First-principles data

At the AM05 level, Al$_3$As$_5$Ga$_3$P (#8) (remark: doubtful: it includes the strain energy of another functional's geometry) shows a ΔE$_{mix}$ vs. P1 GaAlAs$_2$ and P1 GaAlP$_2$ of 5.945 meV/atom.